CuAlTe$_{2}$(001) on a ZrSiO$_{4}$(110) substrate | r²SCAN+rVV10 with HSE06 band edges | valence band discontinuity ΔE$_{v}$ (positive if higher in the film): 3.32 eV | conduction band discontinuity ΔE$_{c}$ (positive if higher in the film): -1.06 eV
α-MoB-type WB(112) covered by Zn(0001) | r²SCAN+rVV10 | interface separation energy: 1.90 J m-2 | work of adhesion (lesser of the work of separation and twice the metal surface energy): 1.15 J m-2 | contact angle (CA): 0 ° | interfacial separation: 2.03 Å
amorphous Ga2Mg2O5 on GaN | r2SCAN meta-GGA (remark: a learned potential made the glass) | gate insulator density ρ$_{ins}$: 4.073 g cm⁻³ | high-frequency dielectric constant of the insulator: 3.116
cubic Cs2PtCl6(111)/trigonal PtS2(0001) heterojunction | r²SCAN+rVV10 with HSE06 band edges | valence band discontinuity ΔE$_{v}$ (positive if higher in the film): -1.66 eV | conduction band discontinuity ΔE$_{c}$ (positive if higher in the film): 0.29 eV
Pnma PtSi(011) on P4/ncc Sr3SiO5(100) | r²SCAN+rVV10 | shortest distance across the interface: 1.74 Å | interfacial dipole: 4.03 eV
largely disordered Ru3Pb on amorphous Al2O3 with 4.5 O/nm² between them | r²SCAN with HSE06 band edges (remark: a learned potential made the glass; doubtful) | Schottky barrier Φ$_{p}$: 3.103 eV
C2/c Bi2Se3O10(11-1) on F-43m InAs(110) | r²SCAN+rVV10 with HSE06 band edges | valence band discontinuity ΔE$_{v}$ (positive if higher in the film): -2.26 eV
a-Al$_{0.6}$Be$_{0.4}$O$_{1.11}$N$_{0.12}$/4H-SiC | r2SCAN meta-GGA (remark: a learned potential made the glass) | gate insulator density ρ$_{ins}$: 2.623 g cm⁻³ | high-frequency dielectric constant of the insulator: 2.730
monoclinic HfZrO$_{4}$(001) on a Ta(100) substrate | r²SCAN+rVV10 (remark: this method missed its lab check) | high-frequency relative permittivity ε$_{∞}$ of the film normal to the interface: 4.79
a-Ba$_{2}$Nb$_{2}$O$_{7}$/GaN | r²SCAN with hybrid band edges (remark: a learned potential made the glass; this method failed a lab check: barrier for electrons) | conduction band discontinuity ΔE$_{c}$ (positive if higher in the insulator): 1.657 eV
CaF$_{2}$(110) on a V$_{2}$MoO$_{8}$(010) substrate | r²SCAN+rVV10 with HSE06 band edges | valence band discontinuity ΔE$_{v}$ (positive if higher in the film): -2.14 eV | conduction band discontinuity ΔE$_{c}$ (positive if higher in the film): 5.40 eV
SrMg(110) on a ZrMo$_{2}$(110) substrate | r²SCAN+rVV10 | work of separation per unit area: 2.14 J m-2 | shortest distance across the interface: 2.91 Å | V$_{CPD}$: -1.35 eV
Cu$_{3}$Au(111)/GeSe monolayer junction | r²SCAN+rVV10 | work of separation without relaxation: 1.073 J m-2 | interfacial spacing: 2.558 Å | contact work function: 5.066 eV | shift of the vacuum level caused by the 2D overlayer: -0.539 eV
Ba$_{2}$ZnN$_{2}$(110) on a Nb$_{2}$O$_{5}$(100) substrate | r²SCAN+rVV10 | work of separation per unit area: 1.59 J m-2 | shortest distance across the interface: 1.89 Å | interfacial dipole: -2.27 eV
crystalline Ti$_{3}$MoC$_{4}$ on top of a-HfSiO$_{4}$, with 7 O/nm² at the interface | r2SCAN meta-GGA (remark: a learned potential made the glass) | vacuum work function of the separated metal slab: 5.190 eV
HgIn(01-12) contact to Ba$_{3}$W$_{2}$O$_{9}$(01-12) | r²SCAN+rVV10 with HSE06 band edges (remark: this method failed a lab check: a barrier's change between two metals on one substrate) | Schottky barrier Φ$_{n}$: 1.14 eV | Schottky barrier Φ$_{p}$: 3.78 eV
Bi in place of Si at the interface of CoSi2(111) on Si(111), type A, 1.95×10¹⁴ per cm² | HSE06 hybrid DFT (remark: the contact is strongly strained; an idealized interface; the same calculation in r2SCAN failed its lab check) | substitutional impurity energy in the bulk of the silicon, referenced to the principal interfacial site: 0.56 eV | ΔE (substituting for Si in Si atomic layer 3, relative to the main interface site): 0.24 eV | energy difference ΔE (substitutional site in the 2nd Si atomic plane minus main interfacial site): 0.10 eV | substitutional impurity energy in the first atomic plane of silicon, referenced to the principal interfacial site: 0.00 eV | E(Si site, bulk CoSi$_{2}$) − E(main interface site): 1.42 eV
Ti$_{2}$Cu$_{3}$/InAlP$_{2}$(001) Schottky contact | r2SCAN meta-GGA | specific interfacial energy: -0.61 J m-2
Fd-3m ZrMo2(100) on Fm-3m MgSe(100) | r²SCAN+rVV10 | shortest distance across the interface: 2.70 Å | interfacial dipole: 0.16 eV
TiAl(101) on a CoSn(20-21) substrate | r²SCAN+rVV10 | work of separation per unit area: 3.16 J m-2 | shortest distance across the interface: 2.35 Å | V$_{CPD}$: -0.36 eV
CoTl on top of a-ZrO$_{2}$ | r2SCAN meta-GGA (remark: a learned potential made the glass; this method failed a lab check: effective work function on HfO₂) | effective gate work function φ$_{m}$,eff: 4.061 eV
TeO$_{3}$(01-12) on a polar orthorhombic ZrO$_{2}$(100) substrate | r²SCAN+rVV10 with HSE06 band edges | valence band discontinuity ΔE$_{v}$ (positive if higher in the film): -1.44 eV | conduction band discontinuity ΔE$_{c}$ (positive if higher in the film): -3.80 eV
bilayer with Sb$_{2}$Te$_{2}$Se on top of SiH | r²SCAN+rVV10 with HSE06 band edges | conduction band discontinuity ΔE$_{c}$ (positive if higher in the top layer): -1.780 eV
RhGe/O-terminated diamond(111) Schottky contact | r2SCAN meta-GGA | specific interfacial energy: -2.15 J m-2
GaAs/In0.4375Al0.3125Ga0.25As on GaAs(001) | HSE06 with spin–orbit coupling | conduction band discontinuity ΔE$_{c}$ (positive if higher in the second layer): -0.078 eV | valence band discontinuity ΔE$_{v}$ (positive if higher in the first layer): 0.021 eV | calculated band gap E$_{g}$ of the first layer: 1.304 eV | calculated band gap E$_{g}$ of the second layer: 1.247 eV
zircon-type HfSiO$_{4}$(100) covered by W(110) | r²SCAN+rVV10 (remark: this method failed a lab check: a work of adhesion's change between two substrates) | interface separation energy: 1.52 J m-2 | work of adhesion (lesser of the work of separation and twice the metal surface energy): 1.52 J m-2 | contact angle (CA): 128 °
bilayer with PtSTe on top of WSe$_{2}$ | HSE06 with r²SCAN's spin-orbit shift | calculated band gap E$_{g}$ of the bottom layer: 1.720 eV | calculated band gap E$_{g}$ of the top layer: 1.230 eV
In(101) on AlF3(01−12) (rhombohedral trifluoride structure) | r²SCAN+rVV10 (remark: this method failed a lab check: a work of adhesion's change between two substrates) | interface separation energy: 0.25 J m-2 | work of adhesion (lesser of the work of separation and twice the metal surface energy): 0.25 J m-2 | contact angle (CA): 122 °
Cr$_{2}$AlC(0001) on a Sr$_{3}$P$_{4}$(010) substrate | r²SCAN+rVV10 (remark: this method failed a lab check: work of separation) | work of separation per unit area: 2.90 J m-2
FeSi-type CoSi(110) covered by Pd(111) | r²SCAN+rVV10 (remark: this method failed its lab check) | interface separation energy: 4.13 J m-2 | work of adhesion (lesser of the work of separation and twice the metal surface energy): 3.78 J m-2 | contact angle (CA): 0 °
ScAlO$_{3}$(100) on a Ba$_{2}$OTe(001) substrate | r²SCAN+rVV10 | work of separation per unit area: 0.58 J m-2 | shortest distance across the interface: 2.86 Å | interfacial dipole: 0.45 eV
CuAl(11-2) on a KSmS$_{2}$(10-14) substrate | r²SCAN+rVV10 | shortest distance across the interface: 2.30 Å | interfacial dipole: 1.26 eV